{"compound": "bare α-Al2O3(0001)", "system": "ordered monolayer of the thiol C12H10S (R-SH → RS* + H*, R = biphenyl-4-yl, H* on a surface anion), 2.56 molecules per nm², 1 per cell", "method": "rev-vdW-DF2", "remark": "not checked against measurements", "reaction energy per molecule relative to the uncoated surface and gas-phase molecules (negative = favorable) [eV]": -1.88, "areal reaction energy ΔE/A (uncoated surface and gas as reference, ΔE < 0 favorable) [eV/nm²]": -4.8}
{"compound": "bare (110)-oriented tungsten surface", "system": "C atom (in C5MoO5; bonded to O and Mo, and to 3 W of the surface; one of 2 alike) of reacted Mo(CO)6 (split into C5MoO5 (on W) and CO (on W)), adsorption density 0.88 nm⁻²", "method": "PBEsol ΔSCF on r2SCAN+rVV10 geometries", "remark": "its lab check passed, but had no case like this; other products may be lower", "carbon 1s electron binding energy below the Fermi level after calibration against a single experimental peak [eV]": 284.66}
{"compound": "H-terminated Ge(111) (one H per surface Ge atom)", "system": "etch step (*Ge)3Ge(OH) + HF(g) → (*Ge)2GeF(OH) + *GeH (HF breaking the Ge-Ge back bond), simulation box with 1.25 nm² in-plane area", "method": "rev-vdW-DF2//r2SCAN+rVV10", "remark": "not checked against measurements; a structure isn't fully relaxed", "energy of adsorption before reaction (negative = favourable) [eV]": -0.54, "reaction energy from separated reactants to product [eV]": 0.35}
{"compound": "amorphous Si3N4, surface groups: 4.3 NH2/nm² + 4.3 NH/nm²", "system": "reaction C6H5S* + H* → PhSH at a full inhibitor layer of benzenethiol (bound by PhSH + NH2* → C6H5S* + NH3; 3.4 per nm²), 1.16 nm² of surface per supercell", "method": "transition-state theory on ωB97M-V//r2SCAN+rVV10", "remark": "r2SCAN+rVV10 missed its lab check on layers' densities and losses; from a constrained structure, not a true saddle; its edge-sharing tetrahedra may be unusually reactive; one patch of a glass that a learned potential made; the loss may only thin the layer; the slab has a lower form; with estimated vibrations", "base-10 logarithm of the per-site net rate in s⁻¹ at 150 °C, assuming no competing reactions": -26.4, "base-10 logarithm of the per-site net rate in s⁻¹ at 250 °C, assuming no competing reactions": -17.8, "base-10 logarithm of the per-site net rate in s⁻¹ at 350 °C, assuming no competing reactions": -12.0, "base-10 logarithm of the per-site net rate in s⁻¹ at 450 °C, assuming no competing reactions": -7.9}
{"compound": "gas-phase dissociative electron attachment e⁻ + Rh(iPr-amd)(CO)2 → Rh(iPr-amd)(CO)⁻ + CO", "system": "iPr-amd: N,N'-diisopropylacetamidinato", "method": "B2GP-PLYP-D3(BJ)//ωB97X-D3(BJ)", "remark": "not checked against measurements", "thermodynamic threshold (T = 0 K) [eV]": 1.04}
{"compound": "loss of a C atom from CCCHCHCC* to the Al/Ni-terminated NiAl(110) surface, leaving CCHCHCC* + C*", "method": "rev-vdW-DF2", "remark": "not checked against measurements", "ΔE of reaction with adsorbates at infinite separation [eV]": 0.53}
{"compound": "low quartz (SiO2)", "system": "Si_i, spin magnetic moments of 0 and 1 μB in charge states +2 and +1, respectively, metastable in charge state +2", "method": "HISS", "ΔQ in the one-dimensional configuration coordinate diagram (+2/+1) [amu^½ Å]": 8.25, "maximum displacement of any atom between the q = +2 and q = +1 geometries [angstrom]": 0.81}
{"compound": "first intermediate in the aqueous oxidation of the Ge-Si bond of Ge(SiH3)(OH)2-SiH3 (a cluster model of SiGe) by H2O2 with HF", "system": "3 further explicit waters, etchant at 1 mol/L, its parts already together, multistep oxidation; at this point: adduct", "method": "B3LYP-D4/C-PCM", "distance between the central Ge and the leaving Si [angstrom]": 2.390, "internuclear separation R(Ge–F) of the new bond [angstrom]": 2.268, "new bond–leaving group bond angle [deg]": 78}
{"compound": "reduced-density amorphous InGaZnO4 (ρ = 4.75 g cm⁻³)", "system": "O atom (bonded to 2 In and 2 Zn at 1.90 to 2.20 Å), no defects, quench #3", "method": "DFT (r2SCAN)", "remark": "such values missed their lab check; a learned potential made the glass", "¹⁷O NMR quadrupolar coupling parameter C_Q [MHz]": 1.42, "quadrupolar asymmetry": 0.76}
{"compound": "*CH3CH(CH3)CHC(CH3)CH3 → *CH3C(CH3)CHC(CH3)CH3 + *H over Ru(0001)", "method": "rev-vdW-DF2", "remark": "this method missed its lab check", "energy barrier for the surface reaction from the adsorbed initial state [eV]": 0.19, "TS energy vs. gas-phase reactant [eV]": -1.16}
{"compound": "Ga2O3 in the amorphous phase", "system": "O atom (bonded to 3 Ga; 3.77 Å from the defect) at interstitial H (charge -1; as H on metal; nearest metals Ga at 1.6 Å, Ga at 2.3 Å, Ga at 2.6 Å, Ga at 2.7 Å and Ga at 3.1 Å)", "method": "DFT (r2SCAN)", "remark": "such values missed their lab check; a learned potential made the glass; usually not the lowest form at this charge; includes a lasting rearrangement of the glass", "¹⁷O NMR quadrupolar coupling parameter C_Q [MHz]": 5.58, "quadrupolar asymmetry": 0.23}
{"compound": "gas-phase ionizing electron–MoH2Cl4 collision yielding Cl + MoH2Cl3⁺ + 2e with the ion in a rearranged structure", "method": "PBE0-D3(BJ)//ωB97X-D3(BJ)", "remark": "not checked against measurements; the neutral has a lower form", "thermodynamic threshold (T = 0 K) [eV]": 10.27}
{"compound": "XeF2 on monoclinic HfO2(001) after fluorination to 7.6 bridging F per square nanometre", "system": "intact molecule, surface coverage 0.95 nm^-2", "method": "r2SCAN+rVV10", "remark": "one of several forms of this termination; the surface is metastable, as it has a lower form; at best metastable, as a reacted form is lower in r2SCAN+rVV10", "shortest bond from adsorbate F to surface Hf [angstrom]": 2.21, "largest adsorption-induced change in Xe-F bond length [angstrom]": 0.102}
{"compound": "bare (0001)-oriented cobalt surface", "system": "surface Co atom (bonded to 9 Co, and to Hf of the adsorbate; 0.2 Å below the adsorbate-free surface's top heavy atom) beside intact adsorbed HfCl4, adsorption density 1.19 nm⁻²", "method": "RPBE ΔSCF on r2SCAN+rVV10 geometries", "remark": "its lab check passed, but had no case like this; about the mean of a spin-split line", "cobalt 2p3/2 core-electron binding energy shift (ΔCEBE) from the same level in the substrate [eV]": 0.07}
{"compound": "wet-etch step in which aqueous HF2⁻ breaks the Si-H bond of the silicon model cluster SiH(SiH3)2-H", "system": "no further explicit waters, etchant at 1 mol/L, associative path", "method": "ωB97M-V/SMD//B3LYP-D4", "remark": "this method missed its lab check; the change with temperature is unreliable; with so few waters the separated reactants lie too high, so the etchant seems too reactive", "effective activation Gibbs energy at 80 °C (maximum rise above the lowest preceding minimum, reactants included) [kJ mol⁻¹]": 81.2, "log₁₀(k_TST/s⁻¹) per bond (80 °C, [etchant] = 1 M)": 0.9}
{"compound": "bare monoclinic WO3(001)", "system": "ordered monolayer of the phosphonic acid C4H11O3P (R-PO(OH)2 → RPO3H* + H*, R = butyl, H* on a surface anion), 1.84 molecules per nm², 1 per cell", "method": "rev-vdW-DF2", "remark": "this kind of calculation missed its lab check; such changes were mostly too negative; protons moved, so the layer isn't quite the equation's product", "work function change upon coating (vacuum level shift, no band bending) [eV]": -1.19}